Computed values

According to LAK + Landauer transport, the Si-decorated Σ19 (331)[1-10] symmetric tilt GB in face-centred cubic Cu (substituting for Cu, 0.9 solute atoms per nm²) (remark: the same calculation in r2SCAN missed its lab check on pure metals' clean boundaries; may not be converged) has a specific resistance added to the clean boundary's of 0.008 fΩ m², a specific resistance of 0.272 fΩ m², a mean electron reflection probability of 23.9 % and a Landauer conductance per area of 0.8783 ×10¹⁵ S/m².